Simulation summary

Calculations on one HF molecule in porous OSG (SiCOH) with CH3/Si = 2/3 (Si27C18O45H54 cell) (saddle-point configuration at the limiting constriction of one cell, centered 2.56 Å from the nearest atom of the unperturbed glass matrix, minimum contact distance 1.92 Å (H to H)) with r²SCAN+rVV10 (remark: the glass is a bond-switching model; a lower path may be missing) yield a highest harmonic frequency from the guest-only partial Hessian of 3960 1/cm, a 2nd highest harmonic frequency of the guest (host atoms fixed) of 300 1/cm, a 3rd highest harmonic normal-mode frequency of the gas species with the glass network fixed of 250 1/cm, a 4th highest guest harmonic frequency in the frozen-host approximation of 80 1/cm and a 5th highest guest harmonic frequency in the frozen-host approximation of 60 1/cm.

Calculations on one CO2 molecule in amorphous carbon-doped silicon oxide (SiCOH) with a methyl/Si molar ratio of unity (represented by Si22C22O33H66) (most stable site in a single supercell, center 1.25 Å from the nearest unperturbed host atom, shortest guest–host distance d(O–H) = 2.53 Å, static) with r²SCAN+rVV10 (remark: the glass is a bond-switching model) yield a highest harmonic frequency from the guest-only partial Hessian of 2410 1/cm, a 2nd highest harmonic frequency of the guest (host atoms fixed) of 1360 1/cm, a 3rd highest harmonic normal-mode frequency of the gas species with the glass network fixed of 630 1/cm, a 4th highest guest harmonic frequency in the frozen-host approximation of 630 1/cm, a 5th highest guest harmonic frequency in the frozen-host approximation of 130 1/cm and a 6th highest guest harmonic frequency in the frozen-host approximation of 100 1/cm.

With r²SCAN+rVV10, we obtain for one CH4 molecule in SiO2 glass (most stable site in a single supercell, center 3.38 Å from the nearest unperturbed host atom, shortest guest–host distance d(H–O) = 2.82 Å, static) (remark: a learned potential made the glass) a highest harmonic frequency from the guest-only partial Hessian of 3130 1/cm, a 2nd highest harmonic frequency of the guest (host atoms fixed) of 3130 1/cm, a 3rd highest harmonic normal-mode frequency of the gas species with the glass network fixed of 3120 1/cm, a 4th highest guest harmonic frequency in the frozen-host approximation of 3000 1/cm, a 5th highest guest harmonic frequency in the frozen-host approximation of 1550 1/cm and a 6th highest guest harmonic frequency in the frozen-host approximation of 1550 1/cm.

Calculations on one H2 molecule in hydrogenated amorphous silicon carbonitride (SiCN:H) with 39% H (modelled as Si36N22C28H54) (at one cell's bottleneck, in a ring of 13 Si, 10 C and 3 N atoms, centred 1.99 Å from the nearest atom of the undisturbed glass, closest contact H to H 2.13 Å, at the transition state) with r²SCAN+rVV10 (remark: the glass is a bond-switching model) yield a highest harmonic frequency from the guest-only partial Hessian of 4440 1/cm, a 2nd highest harmonic frequency of the guest (host atoms fixed) of 550 1/cm, a 3rd highest harmonic normal-mode frequency of the gas species with the glass network fixed of 390 1/cm and a 4th highest guest harmonic frequency in the frozen-host approximation of 250 1/cm.

Calculations on one H2O molecule in Si4O5N2 glass (most stable site in a single supercell, center 2.36 Å from the nearest unperturbed host atom, shortest guest–host distance d(H–O) = 1.34 Å, static) with r²SCAN+rVV10 (remark: a learned potential made the glass; bonds of the glass change; for the intact gas, which may also react with the glass) yield a 7th highest guest harmonic frequency in the frozen-host approximation of 650 1/cm, a 8th highest guest harmonic frequency in the frozen-host approximation of 310 1/cm and a 9th highest guest harmonic frequency in the frozen-host approximation of 260 1/cm.

Calculations on one CH4 molecule in hydrogenated amorphous SiC with 42 atomic percent hydrogen (simulated as Si40C44H60) (guest stationary in the most stable position of one cell, its centre 2.69 Å from the nearest atom of the empty glass, nearest guest–host pair H–H at 2.19 Å) with r²SCAN+rVV10 (remark: the glass is a bond-switching model) yield a 13th highest guest harmonic frequency in the frozen-host approximation of 100 1/cm and a 14th highest guest harmonic frequency in the frozen-host approximation of 70 1/cm.

With r²SCAN+rVV10, we obtain for one NH3 molecule in Si40O40N18C10H14 model of amorphous SiOCN with 11 at.% hydrogen (most stable site in a single supercell, center 1.99 Å from the nearest unperturbed host atom, shortest guest–host distance d(N–H) = 1.87 Å, static) (remark: the glass is a bond-switching model) a 7th highest guest harmonic frequency in the frozen-host approximation of 430 1/cm, a 8th highest guest harmonic frequency in the frozen-host approximation of 400 1/cm, a 9th highest guest harmonic frequency in the frozen-host approximation of 210 1/cm, a 10th highest guest harmonic frequency in the frozen-host approximation of 200 1/cm, a 11th highest guest harmonic frequency in the frozen-host approximation of 140 1/cm and a 12th highest guest harmonic frequency in the frozen-host approximation of 130 1/cm.

With r²SCAN+rVV10, we obtain for one NO molecule in organosilicate glass (SiCOH) with 25% of the bridging O atoms replaced by CH2 (Si32C16O48H32 supercell) (at one cell's bottleneck, in a ring of 7 Si, 1 C and 6 O atoms, centred 2.06 Å from the nearest atom of the undisturbed glass, closest contact O to H 2.13 Å, at the transition state) (remark: the glass is a bond-switching model; the search can miss sites where the gas takes an electron or reacts) a highest harmonic frequency from the guest-only partial Hessian of 1990 1/cm, a 2nd highest harmonic frequency of the guest (host atoms fixed) of 280 1/cm, a 3rd highest harmonic normal-mode frequency of the gas species with the glass network fixed of 210 1/cm, a 4th highest guest harmonic frequency in the frozen-host approximation of 130 1/cm and a 5th highest guest harmonic frequency in the frozen-host approximation of 100 1/cm.